Calculated properties

According to LAK with a full core hole on r²SCAN geometries, an O atom (neighbours Ga at 2.03 Å (which has 5 O), In at 2.08 Å (4 O), In at 2.14 Å (6 O); 2.39 Å from the defect) at an O vacancy (charge +2; the missing O was bonded to 4 In; nearest metals In at 2.2 Å, In at 2.4 Å, In at 2.6 Å, In at 2.7 Å and In at 3.5 Å) in amorphous In-Ga oxide (In:Ga = 2:1) (1 eV broadening, energy scale calibrated to ZnO's measured peak) (remark: not checked against measurements; a learned potential made the glass) has a peak absorption cross section at the oxygen K edge (1st peak out of 4) of 0.86 Mb, a maximum cross-section σ_max of O K-edge absorption peak 2 of 4 of 0.67 Mb, an O K-edge XAS peak height (absolute cross section, 3rd of 4 peaks) of 0.71 Mb and a σ_peak (O K-edge, peak 4 of 4) of 0.57 Mb.

According to DD-PBE0 on r²SCAN+rVV10 geometries, perovskite-type CaTiO₃ containing 2 K on Ca sites and 2 Nb on Ti sites per 8 formula units (one quasi-random cell, stress-free, space group Cc) (remark: not checked against measurements) has a computed band gap of 3.84 eV.

According to r²SCAN, an O atom (bonded to 3 Ga; 3.08 Å from the defect) at an O vacancy (charge 0; the missing O was bonded to 3 Ga; nearest metals Ga at 1.4 Å, Ga at 1.7 Å, Ga at 2.1 Å, Ga at 3.1 Å and Ga at 3.6 Å) in amorphous indium-gallium oxide (1:5 In:Ga) (remark: such values missed their lab check; a learned potential made the glass) has a nuclear quadrupole coupling constant C_Q of ¹⁷O of 5.67 MHz and a ηQ of 0.31.

At the rev-vdW-DF2//r²SCAN+rVV10 level, a neutral Al atom on Ge's site in chlorine-covered germanium (001) 2×1 surface (1.28 nm² cell) (remark: r2SCAN+rVV10 missed its lab check) shows an E_seg(9→1), top layer, negative = favourable of -0.80 eV, a second-layer (first subsurface layer) segregation energy, referenced to the ninth layer, negative if favourable of 0.10 eV, an energy of the atom in the third layer between the dimer rows relative to the ninth layer of -0.16 eV, a segregation energy to the 3rd atomic layer from the 9th, under a dimer row (negative = energetically favored) of 0.22 eV, a ΔE_seg (L9 → L4, trough site between dimer rows), <0 favourable of -0.07 eV and a ΔE(9→4) under a dimer row, negative when favorable of 0.11 eV.

According to B3LYP-D4/C-PCM, the first saddle point along the reaction coordinate for Ge–O cleavage by HF₂⁻ in water (GeO₂ modeled as a Ge(OH)₃-OGe(OH)₃ cluster) (1 further explicit water, etchant at 1 mol/L, associative path; at this point: Ge-F forms) has an interatomic distance r(Ge-O) for the bond to the departing group of 1.778 Å, an imaginary frequency magnitude of 110 cm^-1, an incipient Ge–F bond length of 2.385 Å and an entering group–reaction centre–leaving group angle of 84 degrees.

According to r²SCAN+rVV10, SiHMe3 adsorbed on hydroxylated wurtzite ZnO(0001), with 5.6 bridging OH per nm² (coverage 0.92 per nm², intact) (remark: the slab has an unscreened polarization field; at best metastable, as a reacted form is lower in r2SCAN+rVV10) has a shortest nonbonded H···Zn distance between adsorbate H and surface Zn of 2.43 Å.

At the r²SCAN level, a Ga atom (bonded to 5 O; 2.72 Å from the defect) at an O vacancy with one H 2.1 Å away (charge -1; as H on metal; the missing O was bonded to 2 Ga and 1 Zn; the metals nearest to the vacant site are Ga at 1.6 Å, Zn at 1.9 Å, Ga at 1.9 Å, Ga at 2.7 Å and Zn at 3.4 Å) in amorphous In-Ga-Zn oxide (In:Ga:Zn = 2:1:1) (remark: such values missed their lab check; a learned potential made the glass; it may ionize in a larger cell; metals trap two of the electrons, and in HSE06 such forms are almost never as stable as charge +1) shows a C_Q(⁷¹Ga) of 9.1 MHz and a ηQ of 0.72.

According to LAK ΔSCF on r²SCAN geometries, a Ga atom (neighbours O at 1.84, 1.95, 1.99 and 2.02 Å; H at 1.71 Å; nearest metal Ga at 2.97 Å; 1.71 Å from the defect) at an O vacancy holding one H (charge +1; as H on metal; the missing O was bonded to 3 In and 1 Ga; nearest metals Ga at 1.9 Å, In at 2.1 Å, In at 2.3 Å, In at 2.7 Å and In at 3.6 Å) in amorphous indium-gallium oxide (1:2 In:Ga) (remark: not checked against measurements; a learned potential made the glass; without the cell's charged background, about 0.2 eV higher per unit of positive charge) has a ΔBE(Ga 2p) relative to the Ga mean in the defect-free film of 0.46 eV.

According to r²SCAN+rVV10, W(CO)₆ on the fully Si–Cl terminated Si(111) surface (coverage 0.87 per nm², intact) has an E_def,surf of 0.00 eV, a deformation energy of the adsorbate of 0.00 eV, an interaction energy (E_int) of the distorted fragments, adsorbate and surface of -0.33 eV and a nonlocal dispersion contribution to the adsorption energy of -0.27 eV.

At the RPBE//rev-vdW-DF2 level, WOI₃* → WI₃* + O* on W(110) (remark: further bonds break past the saddle) shows a barrier height from the adsorbed reactant to the transition state of 0.28 eV.

According to r²SCAN+rVV10, Rh on Mo's site in 2H-MoTe2 (P63/mmc) (remark: this charge state isn't settled) has a Bader charge on Rh for defect charge state q = +2 of -0.25 e.

At the ωB97M-V/SMD//B3LYP-D4 level, the second TS in the cleavage of the Si-N bond of Si(NHSiH₃)₂(NH₂)-NHSiH₃ by HF₂⁻ with NH₄⁺ in water (cluster model of Si₃N₄) (3 further explicit waters, etchant at 1 mol/L, its parts already together, associative path; at this point: H transfer) shows a Wiberg bond index (WBI) for the Si-N bond to the departing group of 0.60, an intrinsic atomic orbital (IAO) charge on the Si center of 1.75 e and a partial charge on the leaving nitrogen from intrinsic atomic orbital analysis of -1.04 e.

According to r²SCAN, oxygen vacancy (V_O) close to the interface between amorphous Al₂O₃ and amorphous InGaZnO₄ (0.4 Å into the amorphous Al2O3 from interface 2) (remark: one site in one model; one charge is only metastable; the defect moves or rebonds away from this site; an unsure charge correction; a lower structure may be missing; the same calculation in HSE06 missed its lab check) has a +2/+1 CTL referenced to the VBM of amorphous InGaZnO₄ of 4.21 eV.

According to LAK on r²SCAN geometries, a hydroxyl's O at an O vacancy holding two H (charge +2) in amorphous phase of In-Ga-Zn-O with 3:1:2 cation stoichiometry (remark: such values missed their lab check; a learned potential made the glass; some sites include a lasting rearrangement of the glass) has a mean abs(C_Q) of ¹⁷O over 7 sites of 5.51 MHz, a smallest absolute ¹⁷O NQCC (C_Q) of 7 oxygen sites of 3.50 MHz, a maximum absolute nuclear quadrupole coupling constant C_Q of oxygen-17 among 7 sites of 6.90 MHz and a 1σ scatter of absolute ¹⁷O C_Q values over 7 sites of 1.22 MHz.

According to DD-PBE0 on HSE06 geometries, the beryllium-zinc pair (Be_Al–Zn_Al) in 2H-aluminium nitride (charge -1, spin 1/2, about Cs symmetry, nucleus: N with 1 Be at 1.84 Å and 3 Al at 1.87 Å, 2.78 Å from the atom with the most spin) has an isotropic hyperfine parameter A_iso of ¹⁴N of 10.2 MHz, an axial part b of the ¹⁴N hyperfine interaction (A∥ = a_iso + 2b) of 4.68 MHz, a CQ(¹⁴N) of 0.72 MHz and a N↑ − N↓ in the atom's Voronoi cell of 0.088 electrons.

At the LC-ωPBE-D3(BJ)/SMD//B3LYP-D4 level, the reaction of Si(OH)₃-OPO(OH)₂ (cluster model of phosphosilicate glass) with water, assisted by NH₃, that cleaves the Si-O bond in aqueous solution (3 further explicit waters, etchant at 1 mol/L, associative path) (remark: this method missed its lab check) shows a Gibbs energy of activation at 25 °C taken as the largest increase from the reactants or any preceding minimum of 48.3 kJ mol⁻¹ and a log10(k_Eyring/s⁻¹) per bond at 25 °C with 1 mol/L etchant of 4.3.